r²SCAN on HSE06 geometries predicts that a vacancy of Si next to interstitial Li in diamond cubic Si (Fd-3m) (charge +1, spin 1, about Cs symmetry, nucleus: Si with 4 Si at 2.35 to 2.36 Å, 3.66 Å from the atom with the most spin, mean of 2 alike) (remark: the isotropic part lacks core polarization) has an isotropic HFCC of ²⁹Si of -10.3 MHz and a ²⁹Si anisotropic HFCC A_aniso (A∥ = A_iso + 2A_aniso) of -2.41 MHz.

optB88-vdW//r²SCAN+rVV10 gives the reaction [C4H9S]* + Hf(MeCp)2Me2 → Me* + [C4H9S]Hf(MeCp)2Me (Hf(MeCp)2Me2 = dimethylbis(methylcyclopentadienyl)hafnium) at a full inhibitor layer of butanethiol (bound by BuSH + OH* → C4H9S* + H2O; 3.3 per nm²) on amorphous HfO2 film surface with an areal OH density of 6.7/nm² (1.19 nm² cell) (remark: not checked against measurements; an unconfirmed saddle; one patch of a glass that a learned potential made) an apparent activation energy relative to the separated reactants of 0.34 eV and a transition-state energy relative to the adsorbed state of 1.43 eV.

ωB97X-D3(BJ) predicts that the activated complex in the gas-phase protolytic reaction between SiH(CH3)3 and HI that yields SiI(CH3)3 and H2 (singlet path) has a H–H bond-forming distance of 0.84 Å and a Mayer bond-order index for the developing H-H bond of 0.57.

rev-vdW-DF2//r²SCAN+rVV10 predicts that the reaction [C5H4N]* + HfI4 → I* + [C5H4N]HfI3* at a full inhibitor layer of pyridine (bound by pyridine → C5H4N* + ½ H2; 4.7 per nm²), less one molecule per cell, on bare Cu(111) (1.48 nm² cell) (remark: not checked against measurements; a product has no bond to the surface, and might desorb) has a final-state energy with products adsorbed, relative to reactants at infinite separation of -1.61 eV.

rev-vdW-DF2 predicts that Cu(iPr-amd) adsorbed on Al-terminated θ-CuAl2(001) precovered with 15.9 Al per nm² (1.83 nm² cell, iPr-amd: N,N'-diisopropylacetamidinate) has a net QTAIM charge on the adsorbate of -1.72 e, an adsorption-induced work function change of -0.76 eV and a wavenumber of the stiffest harmonic adsorbate mode of 3077 cm-1.

rev-vdW-DF2 predicts that the band of the rock of CH3 bonded to N (mixed with the antisymmetric N-C stretch of CH3 bonded to N; the 4th highest in wavenumber of 6 such; one mode per cell) at the reacting site after the step O-H* + SiMe2(NMe2)2 → O-SiMe(NMe2)2* + CH4 on amorphous SiO2 surface model (OH coverage = 4.1 nm⁻²) (1.5 nm² cell) (remark: not checked against measurements; one small patch, and a learned potential made the glass; the product may have lower forms) has an IR intensity per cell with the field normal to the surface of 0.7 km/mol.

r2SCAN meta-GGA gives Si at the Σ7 (321)[-111] symmetric tilt grain boundary in fcc Ir (substituting for Ir, 1.21 solute atoms per nm²) a shortest silicon-iridium distance of 2.41 Å, a Bader-analysis charge state of the silicon solute (negative = electrons gained) of 1.26 e and an increase in normal expansion over the pure, solute-free grain boundary of -0.03 Å.

HSE06 (partly with r²SCAN force constants) + T-matrix and Boltzmann transport predicts that Sc on Zn's site in ZnInGaO4 (R3m) (ordered model, charge +1, no free-carrier scattering, 1e20 defects/cm³, averaged over directions) (remark: the same calculation in r2SCAN missed its lab check on dopants that give free carriers; the real, disordered material conducts heat much less well) has a κ_L (300 K, defect mass perturbation only) of 24.9 W/m-K.

vdW-DF2 predicts that HexSH adsorbed on bare Mo(110) (coverage 0.89 per nm², intact) (remark: at best metastable, as a reacted form is lower in r2SCAN+rVV10) has a shortest S-Mo bond length between adsorbate and surface of 2.55 Å.

scalar-relativistic CCSD(T) predicts that a neutral C atom interacting with a neutral Ru atom in vacuum (lowest electronic state found, relative to the separate atoms) (remark: not checked against measurements) has an E_int at R = 0.15 Å of 8712.1 eV, an E_int at R = 0.2 Å of 5138.0 eV, an E_int at R = 0.25 Å of 3268.8 eV, an E_int at R = 0.3 Å of 2145.5 eV, an E_int at R = 0.35 Å of 1454.9 eV and an E_int at R = 0.4 Å of 1019.8 eV.

r²SCAN+rVV10 gives one Kr atom on free-standing monolayer h-BN with a ten-atom hole (two fused rings) whose 8 rim atoms each carry one H (the relaxed defect's two sides differ, and one is called the upper, at the transition state for passing through) a highest harmonic wavenumber of the guest with the sheet frozen of 107 cm-1.

transition-state theory on optB88-vdW//r²SCAN+rVV10 gives the reaction [C4H10O3P]* + Mo(CO)6 → [C4H10O3P]Mo(CO)5* + CO at a full inhibitor layer of butylphosphonic acid (bound by BuPO3H2 + OH* → PC4H10O3* + H2O; 5.4 per nm²), less one molecule per cell, on amorphous Al2O3 with 7.2 OH per nm² (1.11 nm² cell, gas at 10 Pa) (remark: not checked against measurements; no saddle was found; one patch of a glass that a learned potential made; the products lie above the transition state; the reference layer relaxed to a lower form; the slab has a lower form; with estimated vibrations) a log10 of the reactive sticking coefficient at 250 °C of -15.4.

GGA-PBEsol predicts that Ru (P63/mmc) (in shear on (10-10) along [0001], other stresses relaxed) (remark: the same calculation in r2SCAN missed its lab check) has an ideal shear strength (first maximum of the true stress) of 19.8 GPa.

r2SCAN meta-GGA predicts that the (110) APB in BN (F-43m) (after sliding sideways from the ideal structure, under 2% compressive biaxial strain in the plane) (remark: not checked against measurements) has a fault energy per unit area of 6537 mJ/m².

scalar-relativistic r²SCAN gives a neutral B atom interacting with a neutral Rh atom in vacuum (lowest electronic state found) a relative energy E_rel of the second-lowest vs. the lowest electronic configuration found at 0.125 Å of 0.39 eV, a relative energy E_rel of the second-lowest vs. the lowest electronic configuration found at 0.15 Å of 0.33 eV, a relative energy E_rel of the second-lowest vs. the lowest electronic configuration found at 0.2 Å of 0.05 eV, a relative energy E_rel of the second-lowest vs. the lowest electronic configuration found at 0.7 Å of 0.34 eV and a relative energy E_rel of the second-lowest vs. the lowest electronic configuration found at 0.8 Å of 0.11 eV.

RPBE//rev-vdW-DF2 predicts that the reaction SiH2F* → SiH2* + F* on Si-terminated PtSi(011) (axes b < a < c) (remark: not checked against measurements) has a surface reaction energy ΔE, each adsorbate in its own cell of -0.19 eV.